Calculated properties

## unpassivated germanium (100) in the p(2×2) tilted-dimer structure, C atom (bonded to 3 H and N; one of 6 alike) of intact adsorbed HfCp(NMe2)3, coverage 0.78 per nm²
r²SCAN ΔSCF on r²SCAN+rVV10 geometries results
remark: its lab check passed, but had no case like this; partly dissociated, with a bond stretched by over 18%
C 1s core ionization energy (relative to the vacuum level of the surface with no adsorbate, calibrated using one experimental peak): 290.52 eV

## amorphous In-Zn mixed oxide with a molar In-to-Zn ratio of 1:3, Zn atom (neighbours O at 1.97, 1.99 and 2.03 Å; H at 1.59 Å; nearest metal Zn at 2.75 Å; 1.59 Å from the defect) at an O vacancy with one H 3.9 Å away (charge -1; as H on metal; the missing O was bonded to 1 In and 3 Zn; the metals nearest to the vacant site are Zn at 1.5 Å, Zn at 1.7 Å, Zn at 1.8 Å, Zn at 2.6 Å and Zn at 2.9 Å)
r2SCAN meta-GGA results
remark: such values missed their lab check; a learned potential made the glass; metals trap two of the electrons, and in HSE06 such forms are almost never as stable as charge +1
⁶⁷Zn C_Q: -22.9 MHz
asymmetry parameter η of the electric field gradient tensor: 0.17

## the gas-phase ligand exchange MoI4 + BCl3 → MoClI3 + BCl2I
r²SCAN-D4//ωB97X-D3(BJ) results
remark: not checked against measurements
enthalpy of the transition state at 298 K relative to the separated reactants for step 1 of 2 on the triplet pathway: 22.7 kJ/mol

## H in place of one W atom in the top plane of the W(100) surface, H sits at the side of the vacancy, whose formation is included
r²SCAN+rVV10 on rescaled rev-vdW-DF2 geometries results
remark: the same calculation in rev-vdW-DF2 missed its lab check on pure metals; metastable, as the impurity lies lower away from the site
substitutional formation energy of H on the W site relative to ½ H2(g) and bulk W: -0.12 eV
segregation energy ΔE_seg referenced to a like site 4.6 Å beneath the surface (negative values favour this site): -3.75 eV

## (10-10) surface of GaN, capped with one OH per top-layer Ga and one H per top-layer N, in which 6.1 OH per nm² have been replaced by F, reaction OH(surface) + 1/2 F2(g) → F(surface) + 1/2 O2(g) + 1/2 H2(g), 0.99 nm² cell
HSE06//r²SCAN+rVV10 results
remark: not checked against measurements
ΔEr averaged over coverage from 0 to this value: -0.57 eV

## clean GaAs(111)B-2×2, reaction SiH4(g) → SiH3* + H* (dissociative adsorption) at two atoms of one trimer (bare As and bare As), 1.66 nm² cell
transition-state theory on r²SCAN+rVV10 results
remark: this method missed its lab check on barriers; a lower path may exist
log10 r (r in s⁻¹ per free site), from the gas phase at 1 Torr and 400 °C: -9.7
log10 r (r in s⁻¹ per free site), from the gas phase at 1 Torr and 550 °C: -7.3
log10 r (r in s⁻¹ per free site), from the gas phase at 1 Torr and 700 °C: -5.6
log10 k (s⁻¹) for barrier crossing from the adsorbed state, 400 °C: -2.6

## hydroxylated (001)-oriented monoclinic HfO2 surface with 7.6 × 10¹⁴ bridging OH/cm², band of the O-H stretch of OH bonded to two Hf (one mode per cell) at the reacting site before the step O-H* + O-MoO2Cl* → (O)2MoO2* + HCl (earlier: MoO2Cl2 binds at O-H and loses Cl as HCl), 1.1 nm² cell
rev-vdW-DF2 results
mean length of the bonds involved in the stretch: 0.970 Å

## zero-bias junction of w-Al0.67Sc0.33N(0001) with Ti-terminated TiN(111) on both sides, 8 cation planes thick, ordered alloy with zigzag chains of the rarer cation, rock-salt TiN strained to fit the film, abrupt single-domain model, with W in place of the metal of the electrode's first plane at its top interface, polarized toward the top interface, planes counted from the interface that the polarization points away from
r²SCAN+rVV10 results
remark: not checked against measurements; the electrode is strained by up to 5.6%; an electrode reconstructed
local cation–anion polar displacement normal to the interface at cation plane 7: 0.52 Å
local cation–anion polar displacement normal to the interface at cation plane 8: 0.57 Å

## Ga diffusion along the coincidence interface of Ru(0001) with Ti-terminated TiN(111), matched at 16:13 surface cells, rotated by 13.9°, TiN strained by 0.3% and 0.3%
RPBE results
remark: the same calculation in r2SCAN missed its lab check; an idealized interface
activation enthalpy of diffusion in the [2-1-10] direction, including any defect formation enthalpy: 3.37 eV
activation enthalpy of diffusion in the [01-10] direction, including any defect formation enthalpy: 3.37 eV
minimum activation energy over directions, referenced to bulk diffusion: -0.99 eV
ΔQ + E_seg for the direction of lowest activation energy, with ΔQ = Qgb − Q_bulk: -1.48 eV

## amorphous Ga-Zn mixed oxide with a molar Ga-to-Zn ratio of 1:5, Zn atom (with a share of the trapped electrons; neighbours O at 1.96, 2.06 and 2.20 Å; nearest metal Zn at 2.42 Å; 2.44 Å from the defect) at interstitial H (charge -1; as a hydroxyl; nearest metals Zn at 2.3 Å, Zn at 2.3 Å, Zn at 2.4 Å, Zn at 2.6 Å and Zn at 2.9 Å)
LAK ΔSCF on r²SCAN geometries results
remark: not checked against measurements; a learned potential made the glass; it may ionize in a larger cell; metals trap two of the electrons, and in HSE06 such forms are almost never as stable as charge +1; includes a lasting rearrangement of the glass; without the cell's charged background, about 0.2 eV higher per unit of positive charge
Zn 2p chemical shift in binding energy, referenced to the average of all Zn sites in the defect-free film: -0.66 eV

## tin-doped ZrO2 in the polar Pca2_1 phase, Sn on 6.25% of cation sites, (001) film at -2% biaxial strain, one quasi-random Zr30Sn2O64 cell, single domain, axis 1 the long one and 3 along the polarization as counted from fluorite
r²SCAN+rVV10 results
remark: not checked against measurements
elastic modulus C11: 435 GPa
elastic modulus C22: 390 GPa
elastic modulus C33: 401 GPa
elastic modulus C23: 145 GPa
elastic modulus C13: 130 GPa
elastic modulus C12: 192 GPa

## α-aluminium oxide (space group R-3c), substitutional yttrium on the aluminum site next to a hydrogen interstitial, charge 0, spin 1/2, about C1 symmetry, nucleus: O with 3 Al at 1.83 to 1.96 Å, 1 H at 2.00 Å and 1 Y at 2.07 Å, 2.0 Å from the atom with the most spin
HSE06 hybrid DFT results
remark: this charge is never the stable one
a_iso(¹⁷O): -47.2 MHz
anisotropic ¹⁷O hyperfine coupling constant b (A∥ = a + 2b): -8.32 MHz
¹⁷O nuclear quadrupole coupling e²Qq/h: 3.29 MHz
ηQ: 0.66
Voronoi spin population of the atom: 0.046 electrons
integrated s spin density inside the atomic PAW sphere: 0.005 electrons

## amorphous oxide with a metal composition of In:Ga:Zn = 1:4:1, Ga atom (bonded to 4 O; 3.30 Å from the defect) at interstitial H (charge +1; as a hydroxyl; nearest metals Ga at 2.4 Å, Zn at 2.5 Å, Ga at 3.1 Å, Ga at 3.2 Å and Ga at 3.3 Å)
LAK on r²SCAN geometries results
remark: such values missed their lab check; a learned potential made the glass; includes a lasting rearrangement of the glass
⁷¹Ga quadrupole coupling constant (C_Q): 20.3 MHz

## α-cristobalite SiO2(101) with 4.9 Q3 silanols (single Si-OH) per nm², reaction O-InCl2* + Sb(SiMe3)3 → O-InCl(Sb(SiMe3)2)* + SiMe3Cl (ligand swap with a co-reactant; following O-H* + InCl3 → O-InCl2* + HCl; the grafted In is bonded to one O and one OH of the surface), 1.63 nm² cell
transition-state theory on RPBE//r²SCAN+rVV10 results
remark: not checked against measurements
log10 k (s⁻¹) for barrier crossing from the adsorbed state, 100 °C: -7.0
log10 k (s⁻¹) for barrier crossing from the adsorbed state, 200 °C: -2.9
log10 k (s⁻¹) for barrier crossing from the adsorbed state, 300 °C: -0.2
log10 k (s⁻¹) for barrier crossing from the adsorbed state, 400 °C: 1.6

## β-Si3N4(0001) slab covered with 6.0 F/nm² and 6.0 NH/nm², etch step (*N)SiF3 + HF(g) + HF(g) → *NH + HF(g) + SiF4(g) (HF breaking the last Si-N back bond, with a second HF as the proton's relay; once the site has reacted with 2 HF), 1.50 nm² cell
HSE06-D3(BJ)//r²SCAN+rVV10 with a CCSD(T) cluster correction results
remark: r2SCAN+rVV10 missed its lab check on barriers
forward barrier from the adsorbed state: 1.54 eV
transition-state energy relative to the separated reactants: 0.82 eV
energy barrier for the back reaction from the adsorbed product complex: 2.18 eV

## amorphous In-Zn mixed oxide with a molar In-to-Zn ratio of 2:1, O atom (neighbours In at 2.09 Å (which has 5 O), In at 2.10 Å (5 O), Zn at 2.11 Å (5 O), In at 2.20 Å (5 O)), defect-free, quenched sample 3, 1 eV broadening, energy scale calibrated to ZnO's measured peak
LAK with a full core hole on r²SCAN geometries results
remark: such values missed their lab check; a learned potential made the glass
oxygen K-edge XAS onset (0.25 Mb cross-section threshold): 531.57 eV
centroid energy of the O K-edge absorption spectrum between 528 and 548 eV: 538.19 eV
O K-edge NEXAFS peak position (1st of 3): 533.9 eV
O K-edge XAS peak position (peak 2 of 3): 536.3 eV
E_peak (O K-edge absorption, peak 3 of 3): 541.8 eV

## polar orthorhombic (Pca21) HfO2 with Ca on 3.12% of the cation sites and Mo on 3.12% of the cation sites, stress-free, one quasi-random Hf30CaMoO64 cell, uniform polarization reversal with the polar and spacer layers swapping roles
r²SCAN+rVV10 results
mean displacement of the anion sublattice relative to the cation sublattice: 0.568 Å
path-averaged effective charge of an anion: -1.95 e

## amorphous oxide with a metal composition of In:Ga:Zn = 3:1:1, Zn atom (bonded to 4 O; to 5 O without the defect; 3.33 Å from the defect) at interstitial H (charge -1; as H on metal; nearest metals In at 1.8 Å, In at 2.0 Å, Ga at 3.2 Å, Zn at 3.3 Å and Ga at 3.5 Å)
r2SCAN meta-GGA results
remark: such values missed their lab check; a learned potential made the glass; usually not the lowest form at this charge
⁶⁷Zn C_Q: -19.4 MHz
asymmetry parameter η of the electric field gradient tensor: 0.67

## m-zirconium oxide, substitutional germanium on the zirconium site next to substitutional germanium on the zirconium site, charge -1, spin 1/2, about C1 symmetry, nucleus: Ge with 3 O at 1.83 to 1.87 Å, part of the defect and with the most spin
HSE06 hybrid DFT results
remark: this charge is never the stable one; the isotropic part lacks core polarization
smallest-magnitude principal value of the ⁷³Ge hyperfine tensor: -1012 MHz
⁷³Ge principal hyperfine coupling constant of intermediate magnitude: -1013 MHz
largest-magnitude principal value of the ⁷³Ge hyperfine tensor: -1059 MHz

## amorphous oxide with a metal composition of In:Ga:Zn = 3:2:1, O atom (bonded to 2 In and 2 Ga; 3.85 Å from the defect) at an O vacancy holding one H (charge -1; as H on metal; the missing O was bonded to 2 In and 1 Ga; nearest metals Ga at 1.7 Å, In at 1.8 Å, In at 2.2 Å, Ga at 3.1 Å and Ga at 3.4 Å)
r2SCAN meta-GGA results
remark: not checked against measurements; a learned potential made the glass; it may ionize in a larger cell; metals trap two of the electrons, and in HSE06 such forms are almost never as stable as charge +1; without the cell's charged background, about 0.2 eV higher per unit of positive charge; with the core hole its sign may differ
O 1s binding energy shift without final-state effects, relative to the O average in the defect-free film: 0.10 eV
initial-state oxygen 1s core-electron binding energy minus that of the same atom without the defect: -0.19 eV

## bond scission in adsorbed SiH2CH3 yielding SiHCH3* + H* on the Ni/Si termination of NiSi(010) (Miller indices for b < a < c)
harmonic transition-state theory on RPBE//rev-vdW-DF2 results
remark: the path may not begin at the reactant's pose; no saddle, as the path falls straight to the products
log10 of the reverse reaction rate per site in s⁻¹ at unit coverages and 300 °C: 7.5

## added fluorine atom in amorphous Ta36Si14N50, in one cell, at the highest saddle of the easiest endless path, with nearby atoms Si 2.05, Ta 2.23, Ta 2.23, N 2.27, Ta 2.57 Å away, without zero-point energy
PBEsol on rescaled r²SCAN geometries results
remark: not checked against measurements; a cell of the glass isn't fully settled; the settled glass's own saddles weren't calculated, which makes the barrier unsure; for H in metallic glasses such barriers are mostly above the measured ones; a learned potential made the glass
overall activation barrier per atom for permeation from F2 in the gas phase: -1.35 eV

## LaAlO3 glass, reaction La-O + HCl → La-Cl + H-O of one molecule with one La-O bond, at one 2.43 Å bond picked as typical, with the attacked La bonded to 8 O, and the leaving O to 4 La at angles of 103°, 105° and 110° to the bond, in the product
r²SCAN+rVV10 results
remark: a learned potential made the glass; other bonds change too; the molecule falls apart with no barrier; the attacked bond doesn't fully break
La(attacked)–O(leaving) distance: 2.59 Å
distance between the attacked La and the Cl of the molecule: 2.84 Å
distance between the Cl of the molecule and the transferred H: 2.63 Å
distance between the leaving O and the transferred H: 1.01 Å

## the aqueous cleavage of the Si-N bond of SiF3-NHSiH3 (a cluster model of silicon nitride) by HF2⁻, 2 further explicit waters, etchant at 1 mol/L, associative path
PBE0-D3(BJ)/SMD//B3LYP-D4 results
remark: this method missed its lab check
Gibbs free energy of association of the separated reactants into the reactant complex at 25 °C: 20.8 kJ/mol
Gibbs free energy difference ΔG at 25 °C of transition state 1 (Si-F formation accompanied by H transfer) with respect to the sum of the isolated reactants: 25.2 kJ/mol
relative Gibbs energy of intermediate 1 (adduct, 25 °C, separated reactants = 0): -17.2 kJ/mol
G_rel of intermediate 2 (adduct, 25 °C, reference: reactants at infinite separation): -1.0 kJ/mol
G(INT3, adduct) − G(separated reactants) at 25 °C: -48.6 kJ/mol
ΔG‡ of TS4 (Si–N bond scission) measured from the separated reactants at 25 °C: -19.9 kJ/mol

## HfN(100) slab, initially bare, with F surface coverage of 2.5 atoms per square nanometre, 0.81 nm² cell
r²SCAN+rVV10 results
number of back bonds broken in the simulation cell: 0

## gas-phase oxidative addition TaHCp2 + CH4 → TaH2(CH3)Cp2
PW6B95-D3(BJ) on a saddle from the learned potential OrbMol-v2 results
remark: not checked against measurements; DFT didn't confirm this saddle; strong spin-orbit coupling is left out
relative electronic energy of the TS, triplet path, referenced to infinitely separated reactants: 304.7 kJ/mol

## reaction Ru(Me-amd)2(CO)2* → Ru(Me-amd)(CO)2* + Me-amd* on Ru(10-15) precovered with 5.9 CO per nm², 1.69 nm² cell, Me-amd: N,N'-dimethylacetamidinate
harmonic transition-state theory on RPBE//rev-vdW-DF2 results
remark: may be too fast, as any rise to the separated fragments isn't counted; the reactant is unbound in this method, so this means little
log10 of the forward rate coefficient in s⁻¹ at 200 °C: 12.4
log10 of the forward rate coefficient in s⁻¹ at 300 °C: 12.6
log10 of the forward rate coefficient in s⁻¹ at 400 °C: 12.7

## PtSSe (S-Pt-Se from the bottom) on ZrS2 bilayer sliding from AbC AcB to AbC BaC stacking, sites lettered from the bottom, anions in capitals, strained to a common lattice
rev-vdW-DF2 results
remark: not checked against measurements; sensitive to the choice of valence shells
interlayer binding energy in AbC AcB stacking: 19.31 meV/Å^2
sliding energy barrier per unit cell out of AbC AcB stacking: 20.36 meV per unit cell
sliding barrier per unit area out of AbC AcB stacking: 1.772 meV/Å^2
sliding energy barrier per unit cell out of AbC BaC stacking: 11.94 meV per unit cell
peak interlayer shear stress out of AbC AcB stacking: 383 MPa

## tantalum mononitride (TaN) (space group P-6m2), vacancy-mediated migration of antimony, on N's site, paired with a vacancy of N
RPBE on r²SCAN geometries results
remark: not checked against measurements; a structure wasn't relaxed in its final electronic state
vacancy–solute binding energy, positive for attraction: 0.46 eV

## amorphous In-Ga oxide (In:Ga = 1:2), nearest metal to an H on metal at an O vacancy holding two H (charge +2)
HSE06 on r²SCAN geometries results
remark: such values missed their lab check; a learned potential made the glass; some sites aren't minima in HSE06; some sites include a lasting rearrangement of the glass
average absolute value of e²qQ/h (C_Q) for ⁷¹Ga at 8 such sites occupied by gallium: 26.2 MHz
smallest absolute ⁷¹Ga NQCC (C_Q) across 8 sites where that atom is Ga: 13.2 MHz
max abs(C_Q) of ⁷¹Ga for 8 sites with Ga as that atom: 38.4 MHz
1σ scatter in the magnitude of C_Q(⁷¹Ga) over 8 sites occupied by Ga: 8.2 MHz
site-averaged size of the nuclear quadrupole coupling constant C_Q of ⁷¹Ga over 4 sites with 3 O and 1 H neighbors: 23.3 MHz
site-averaged size of the nuclear quadrupole coupling constant C_Q of ⁷¹Ga over 4 sites with 4 O and 1 H neighbors: 29.0 MHz

## parallel bilayer of GaSe-type AlSe on GaSe in AbbA BccB stacking, sites lettered from the bottom, anions in capitals, strained to a common lattice
optB86b-vdW results
remark: not checked against measurements
valence-band maximum (VBM) vs. vacuum above the slab: -5.684 eV
conduction band edge Ec relative to the vacuum level on the upper side: -4.053 eV

## unsupported (010) nanosheet comprising 6 cationic layers of m-Hf0.5Zr0.5O2 (P21/c), Hf and Zr in alternate planes, with 2 × (O replaced by 2 F) on each face per 27 Å² cell
PBEsol on r²SCAN+rVV10 geometries results
remark: not checked against measurements
magnitude of the vacuum potential step across the slab: 0.74 eV